Simulation summary

Mo self-diffusion along the Σ13 (510)[001] symmetric tilt grain boundary in bcc Mo | RPBE (remark: the same calculation in r2SCAN missed its lab check) | VFE of Mo: 1.16 eV | self-interstitial formation energy in Mo: 1.34 eV